Computed values

VGaAl2 [I4/mmm], (112) surface; RPBE; E_ad of H using RPBE -0.20 eV
BiRuS [P2₁/c]; the study of doping limits (r2SCAN, against HSE06's band edges); lowest Fermi level attainable by p-type doping, referenced to the VBM -0.45 eV; n-type doping limit below the conduction band minimum -0.83 eV
NaLiSiB₃ [R3̄m]; r2SCAN+rVV10; density 1.82 g/cm^3; energy above the lowest-energy combination of other phases 27 meV/atom; cohesive energy (E_coh) 4.57 eV per atom
InNHCl [Pmn21], (010) surface; HSE06, as a correction to r2SCAN+rVV10; ionization energy (HSE06) 7.48 eV; E_vac − E_CBM (HSE06, most stable face) 4.35 eV
Mg₆VMn₃Fe₅H₃₀ [P1]; r2SCAN; max. atomic moment 3.89 Bohr magnetons; μ_0M 0.00 T; lowest energy among non-FM spin configurations, referenced to FM -100 meV per magnetic atom
Zr₂N₂Po [P2₁/m], ISPIN = 1; r2SCAN; density 7.29 g/cm^3; cohesive energy (E_coh) 6.17 eV per atom
Ca3Al2Te2O12 [P1]; r2SCAN; density 4.86 g/cm^3; energy above the lowest-energy combination of other phases 70 meV/atom; cohesive energy (E_coh) 5.18 eV per atom
Zr₅Pt₂In₄ [Pnma], neutral point defect v_{Zr}; r2SCAN; vacancy-induced change in total magnetic moment 0.00 Bohr magnetons
CaReO₄ [Cmcm]; r2SCAN; volume per atom 13.0 Å3/atom
Na2La4Ge2Te3 [P-3m1]; r2SCAN; volume per atom 32.3 Å3/atom
Ca₂₃InPaW₇O₄₈ [P1̄]; r2SCANh; density 5.34 g/cm^3; energy above the lowest-energy combination of other phases 19 meV/atom
Ba₄Sr₃Y₅Al₃SiO₁₈N₂ [Pm]; HSE06; computed band gap E_g 3.84 eV
SnSbSe₂S₂(0001) surface [P3̄m1]; r2SCAN+rVV10; specific surface energy 0.12 J/m²
Y2AcSe4 [Cmcm]; r2SCAN; volume per atom 28.0 Å3/atom
Fe8Co16Sn7B [Fm-3m]; r2SCAN; bulk modulus B_0 188 GPa
Mg₅Sb₄O₁₅ [P1]; r2SCAN; G-modulus 100 GPa; Young modulus 249 GPa
Mn₂Ni₃In(0001) surface [P3̄m1]; r2SCAN; specific surface energy 1.74 J/m²
Na₂CdSiSe₄ [Pmn2₁]; r2SCAN; magnetic moment 0.00 μ_B/atom
spinel CuRh₂S₄(111) surface [Fd3̄m]; r2SCAN; workfunction 5.04 eV
MgAlAsTe [Pca2₁]; r2SCAN+rVV10; computed band gap E_g 2.49 eV
K₃TaSe₄ [Pmn2₁]; r2SCAN+rVV10, with faces that a learned potential relaxed and DFT didn't; E_f (5 nm NP, from slabs relaxed by MLIP, not DFT) -1.156 eV per atom
alpha-trizinc diphosphide(101) surface [P4₂/nmc]; the study of adsorption in HSE06 (starting from r2SCAN's structures); adsorption energy E_ads of CO calculated with the HSE06 hybrid functional -0.20 eV
NiPd₃Sb₄ [P2/m]; OFR2; ΔH_f -0.38 eV per atom
Na₃Dy₄Cu₂₄PdO₃₂ [Imm2]; r2SCAN+U; ΔH_f -1.32 eV per atom
Cs6CaGe8 [Pa-3], (302) surface; r2SCAN; specific surface energy 0.27 J/m²
alpha-bismuth tetratitanate(100) surface; r2SCAN; VBM depth below vacuum 6.33 eV
CsMgSb [P4/nmm]; r2SCAN+rVV10; G-modulus 13 GPa; Young modulus 33 GPa
HfTaRu₂(211) surface [Fm3̄m]; r2SCAN; specific surface energy 2.38 J/m²
KHf3N4 [P63mc], no spin; r2SCAN; volume per atom 13.4 Å3/atom
Ti2FeCo3Sn2 [Pn-3m]; r2SCAN; volume per atom 13.9 Å3/atom
double perovskite Sr₂DySbO₆; HSE06 (remark: 4f levels left out); computed minimum direct band gap 5.78 eV; bandgap calculated with spin–orbit coupling (SOC) 5.71 eV
RbAgPtS₃ [P2₁/m]; r2SCAN; volume per atom 23.4 Å3/atom